Computed values

At the transition-state theory with Eckart tunneling on ωB97M-V//ωB97X-D3(BJ) level, the gas-phase reaction GeH4 + HBr → GeH3Br + H2 (remark: this method missed its lab check on rates) shows a common logarithm of the limiting high-pressure reaction probability per collision at 100 °C of -25.2, a common logarithm of the limiting high-pressure reaction probability per collision at 200 °C of -20.4, a common logarithm of the limiting high-pressure reaction probability per collision at 300 °C of -17.2 and a common logarithm of the limiting high-pressure reaction probability per collision at 400 °C of -14.9. According to HISS, N incorporated on the O sublattice (N(O)) in cubic yttria (total spin moment of 1 μB in the 0 charge state and 0 μB in the -1 charge state) (remark: such values missed their lab check) has a spectral width of the emission at T = 0 K (e⁻ capture, initial q = 0) of 0.55 eV. According to PBEsol on HSE06 geometries, a La–Al defect pair (La(Hf)–Al(Hf)) in HZO [Pc, #7] (polar orthorhombic phase, Hf and Zr in alternate (001) planes, charge -1, spin 1/2, about C1 symmetry, nucleus: La with 8 O at 2.21 to 2.95 Å, part of the defect, 2.6 Å from the atom with the most spin) (remark: this charge is never the stable one; the isotropic part lacks core polarization) has a ¹³⁹La isotropic hyperfine coupling constant of 29.9 MHz and an anisotropic HF constant b of ¹³⁹La (defined by A∥ = a + 2b) of 18.0 MHz. At the RPBE//r²SCAN+rVV10 level, the reaction I(g) → I(surface) on Rh(111) surface carrying 4.0 adsorbed iodine atoms per nm², with no termination before adsorption (in-plane supercell area: 0.75 nm2) (remark: r2SCAN+rVV10 missed its lab check; r2SCAN+rVV10's magnetism here may be an artefact) shows a mean reaction energy between zero coverage and this coverage of -2.53 eV. According to r²SCAN+rVV10, Zn_6 on Ru(0001) with 1 ML of H in fcc hollows (adsorption only, no surface reaction) (remark: this method missed its lab check; a larger cell may hold a lower, longer shape; rests on an intact structure that is metastable against reacting with the surface) has an energy difference between heaped or upright and flat-lying structures (former minus latter) of 0.28 eV. At the RPBE//rev-vdW-DF2 level, the SiF/Ir(100) adsorption system (remark: the same calculation in rev-vdW-DF2 missed its lab check) shows an energy of formation from HF(g), SiH4(g) and H2(g) of -3.66 eV. At the transition-state theory on PBEsol with r²SCAN+rVV10's prefactor level, a single W atom adsorbed on Mg(0001) (remark: the same calculation in r2SCAN+rVV10 missed its lab check on barriers; the adatom is metastable, as it's lower once it enters or rearranges the surface; the prefactor is assumed, and may be tenfold off; only a scale, as the barrier is under 3 kT) shows a kex per path, adatom ↔ surface atom (T = 25 °C) of 2.5e+11 s⁻¹, a kex per path, adatom ↔ surface atom (T = 100 °C) of 3.5e+11 s⁻¹, a kex per path, adatom ↔ surface atom (T = 250 °C) of 5.1e+11 s⁻¹ and a kex per path, adatom ↔ surface atom (T = 400 °C) of 6.2e+11 s⁻¹. According to HSE06 on r²SCAN+rVV10 geometries, zinc blende AlN with Sr on 8.33% of the cation sites and Ge on 8.33% of the cation sites (stress-free, one quasi-random Al40Sr4Ge4N48 cell) (remark: not checked against measurements) has an energy relative to the wurtzite-type (B4) structure of 31.4 meV per formula unit. At the r²SCAN+rVV10//rev-vdW-DF2 level, the reaction Ni(iPr-dad)2* → Ni(CH3CH(CH3)NCHCHNC(CH3)CH3)(iPr-dad)* + H* on Ni/Si-terminated NiSi(111) precovered with 2.6 Si per nm² (1.54 nm² cell, iPr-dad: 1,4-diisopropyl-1,4-diazabutadiene) (remark: the same calculation in rev-vdW-DF2 missed its lab check on clean surfaces' barriers; DFT didn't follow the whole path; it binds differently on the clean surface) shows a ΔETS relative to the clean surface (gas-phase reference for both) of 0.61 eV. According to transition-state theory on r²SCAN+rVV10, the reaction Hf-O + H2 → Hf-H + H-O of one molecule with one Hf-O bond in vitreous Hf2Si2O5N2 (attack on the Hf of an HfO6 unit at one 2.21 Å bond chosen for a low saddle point, leaving O shared by 3 Hf at 99° and 137° to that bond) (remark: not checked against measurements; a learned potential made the glass; other bonds change too; the attacked bond doesn't fully break; a higher saddle may lie on the way; no tunnelling or back reaction) has a log10 of the attempt frequency in s⁻¹ at 25 °C, including the zero-point energy factor of 12.4, a log10 of the attempt frequency in s⁻¹ at 400 °C, including the zero-point energy factor of 12.2 and a log10 of the attempt frequency in s⁻¹ at 900 °C, including the zero-point energy factor of 12.0. At the LDA on r²SCAN+rVV10 geometries level, a free-standing (0001) film of 7 cation layers cut from wurtzite (P63mc) ZnO (2×2 cell, with 2 × (OH⁻ added on the positive face and H⁺ added on the negative face), doped with 1 Mg for Zn per 36 Å² cell, dopants in the outermost cation layer at the polarization's positive face) (remark: not checked against measurements; sensitive to the arrangement of H) shows a Δ[E_vac(+P face) − E_vac(−P face)] on doping of -0.13 eV. At the r²SCAN+rVV10 level, the etch step (*Ge)2(*GeF)GeF + HCl(g) → (*Ge)2GeClF + *GeHF (HCl breaking the Ge-Ge dimer bond) on F-Ge(100) surface (2×1, 1 F on each dimer atom) (lateral cell size: 1.28 nm²) shows a Ge-Cl distance at the transition state (a bond that the reaction forms) of 2.50 Å, a Ge-H distance at the transition state (a bond that the reaction forms) of 2.40 Å, a chlorine–hydrogen separation in the transition state for the bond that breaks of 1.33 Å, a TS bond distance of the Ge–Ge bond cleaved in the reaction of 3.23 Å and a lower limit on the imaginary-mode frequency νi at the saddle point of 216 cm⁻¹. At the r²SCAN level, a Ga atom (bonded to 4 O; 3.14 Å from the defect) at an O vacancy (charge +2; the missing O was bonded to 1 Ga and 2 Zn; nearest metals Zn at 2.0 Å, Zn at 2.7 Å, Ga at 2.7 Å, Zn at 2.8 Å and Zn at 3.0 Å) in gallium zinc oxide (amorphous, 1 Ga per 5 Zn) (remark: such values missed their lab check; a learned potential made the glass; includes a lasting rearrangement of the glass) shows a quadrupole interaction constant C_Q of the ⁷¹Ga nucleus of 14.9 MHz and an asymmetry ηQ of the quadrupole coupling tensor of 0.27. According to HSE, a near-interface H_i at the GaN(1-100)/SiO2 interface (amorphous SiO2 layer, 2.1 Å away from interface 1, bonded to 1 oxygen when the charge is +1 and to 1 gallium when it is -1) (remark: one site in one model; one charge is only metastable; the H stays a proton, with its electrons on the stack's own atoms; its depth differs with its charge; this method missed its lab check) has a thermodynamic charge-state transition energy (0/-1) from the valence band top of GaN of 3.37 eV, an EC − Et (0/-1, GaN) of -0.16 eV, a 0/-1 trap level above the valence band edge of amorphous SiO2 of 4.33 eV and an EC − Et (0/-1, a-SiO2) of 3.14 eV. According to HISS, an O vacancy in the interfacial region of orthorhombic Hf0.5Zr0.5O2(100) on amorphous SiO2 (offset 0.7 Å from interface no. 1 toward the interior of the orthorhombic Hf0.5Zr0.5O2) (remark: one site in one model; a metastable level in HSE06; the defect moves or rebonds away from this site; the same calculation in HSE06 missed its lab check) has an E(+2/+1) − Ev, orthorhombic Hf0.5Zr0.5O2 of 5.62 eV. According to LAK on r²SCAN geometries, the 36 Zn atoms in amorphous In-Ga-Zn-O (In:Ga:Zn = 5:1:6) (undefected host, quenched structure no. 6) (remark: such values missed their lab check; a learned potential made the glass) has an average absolute nuclear quadrupole coupling constant C_Q of ⁶⁷Zn across all sites of 21.5 MHz, a ⁶⁷Zn QCC C_Q (mean magnitude over the 31 atoms with oxygen coordination number 4) of 22.1 MHz and a ⁶⁷Zn QCC C_Q (mean magnitude over the 5 atoms with oxygen coordination number 5) of 17.8 MHz. According to rev-vdW-DF2, PH3/Ag(111), clean surface (molecularly adsorbed at 0.87 per nm²) has a shortest bond from adsorbate P to surface Ag of 2.51 Å. According to r²SCAN, interstitial Be in wurtzite GaN [P63mc] (charge +2, C3v symmetry, local vibrational mode: the highest of 3, 2-fold degenerate) has a harmonic frequency ω of 821 cm⁻¹ and a harmonic vibrational frequency ω calculated with the smaller number of displacements used for comparing DFT functionals of 824 cm⁻¹. At the PBEsol on HSE06 geometries level, Zn incorporated on the La sublattice (Zn(La)) in hexagonal lanthana [P-3m1, #164] (charge 0, spin 1/2, about Cs symmetry, nucleus: La with 7 O at 2.31 to 2.70 Å, 2.7 Å from the atom with the most spin) (remark: a lower, rearranged state exists) shows a spin density integrated over the atom's Voronoi cell of 0.009 electrons. According to DD-r²SCAN, Sb incorporated on the Hf sublattice (Sb(Hf)) in tetragonal hafnium silicate [I4_1/amd, #141] (total spin moment of 0 μB in the +1 charge state and 1 μB in the 0 charge state) (remark: one charge is never the lowest (negative U)) has a (1+/0) defect level above the top of the valence band of 4.12 eV and a (1+/0) defect level below the bottom of the conduction band of 4.47 eV. According to r²SCAN, a Zn atom (neighbours O at 1.94, 1.95 and 2.15 Å; H at 1.62 Å; nearest metal Zn at 2.78 Å; 1.62 Å from the defect) at an O vacancy with one H 2.2 Å away (charge -1; as H on metal; the missing O was bonded to 2 Ga and 2 Zn; the metals nearest to the vacant site are Ga at 1.4 Å, Ga at 1.6 Å, Zn at 2.1 Å, Zn at 2.6 Å and Zn at 2.7 Å) in gallium zinc oxide (amorphous, 1 Ga per 1 Zn) (remark: not checked against measurements; a learned potential made the glass; metals trap two of the electrons; without the cell's charged background, about 0.2 eV higher per unit of positive charge; with the core hole its sign may differ) has a Zn 1s BE shift (initial state only) vs. mean Zn BE of the defect-free film of 0.36 eV and a change in the atom's initial-state Zn 1s binding energy on introducing the defect of 0.49 eV. At the LDA on r²SCAN+rVV10 geometries level, a shorted FeCAP made of (001)-oriented Pca21 Hf0.5Zr0.5O2 and (111)-oriented, carbon-terminated TaC electrodes (8 cation planes thick, ordered alloy, rock-salt TaC strained to fit the film, single domain, polarization counted from cubic fluorite) (remark: not checked against measurements; an electrode reconstructed; an interface reacted) shows a normal component of the electric field within the film (negative if directed against the polarisation) of 3.1 MV/cm. At the r²SCAN-D4/SMD//B3LYP-D4 level, Hf-N cleavage by aqueous OH⁻ etchant on surface-oxidized Hf nitride (surface cluster model HfF3-NH2) (explicit solvation by 3 extra waters, 1 molar etchant, hydrolytic mechanism) (remark: this method missed its lab check; the metal has fewer neighbors than in many solids, so may react far more easily than its film; the metal may hold too few waters; ωB97M-V's barriers on metals are below measured ones) shows a free energy of activation ΔG_act (25 °C, max. rise from reactants or any prior minimum) of 47.4 kJ/mol and a base-10 logarithm of the per-bond Eyring rate in s⁻¹ at 25 °C and an etchant concentration of 1 mol L⁻¹ of 4.5. At the HSE06 at r²SCAN's lattice level, a vacancy–N defect pair (V(C)–N(C)) in 3C-silicon carbide (3C structure, net charge 0, Cs-symmetric geometry) shows a mean N–Si distance (defect N to 3 Si neighbours) of 1.797 Å.